First-principles data

* Mg4HgTe5 (space group No. 160): MACE-MPA-0 (machine-learned potential) lowest optical phonon at the zone centre (negative if imaginary) 19.92 cm⁻¹
* zirconium diselenide (space group No. 166): rVV10 lowest optical phonon at the zone centre (negative if imaginary) 16.30 cm⁻¹